{"formula": "In2HfI6", "sg": "P2_1/c", "xc": "r²SCAN+rVV10", "density ρ [g/cm³]": 5.55, "formation energy with respect to competing phases [meV/atom]": -22, "cohesive energy Ec [eV per atom]": 3.12}